formula, case, theory, remark, result
wz-Ga0.75Sc0.25N with a cation-site Lu concentration of 16.7%, "stress-free, one quasi-random Ga28Sc12Lu8N48 cell, lowest unconstrained path found for polarization reversal in 48 formula units", DFT (PBEsol), not checked against measurements, "transition-state energy for polarization switching, relative to the initial polar state 62.3 meV per formula unit"
wz-Ga0.75Sc0.25N with a cation-site Y concentration of 16.7%, "stress-free, one quasi-random Ga28Sc12Y8N48 cell, lowest unconstrained path found for polarization reversal in 48 formula units", DFT-LDA, not checked against measurements, "transition-state energy for polarization switching, relative to the initial polar state 58.4 meV per formula unit"
polar orthorhombic (Pca21) Hf0.5Zr0.5O2 with Sr on 3.12% of the cation sites and compensating vacancies on 1.56% of the O sites, "stress-free, one quasi-random Zr16Hf15SrO63 cell, uniform polarization reversal with the polar and spacer layers swapping roles", r2SCAN meta-GGA, not checked against measurements, "transition-state energy for polarization switching, relative to the initial polar state 55.2 meV per formula unit; end-point energy difference of the switching path (final minus initial) at fixed dopant arrangement 18.3 meV per formula unit; c-axis spontaneous polarization, half the polarization change on switching 47.1 μC/cm²"
"Hf0.5Zr0.5O2:Mg (Pca2₁, 3.12% cation-site substitution, 1.56% of O sites vacant for charge balance)", "(111) film at +1% biaxial strain, one quasi-random Zr16Hf15MgO63 cell, lowest unconstrained path found for polarization reversal in 32 formula units", HSE06 on r2SCAN+rVV10 geometries, not checked against measurements; the saddle is unconfirmed, "transition-state energy for polarization switching, relative to the initial polar state 38.4 meV per formula unit"